PET-MAD-S 1.6 (machine-learned potential) predicts that the point defect V_C⁰ (site 2 of 3) in trigonal Si5C3Ge2 in P3m1, no. 156 (30-atom cell, from the pure elements) has an E_form of -0.78 eV.
LAK gives a neutral Sb interstitial in BaPtSb in P-6m2 (24-atom cell, from the pure elements) (remark: doubtful: it includes the strain energy of another functional's geometry) an E_form of 2.24 eV.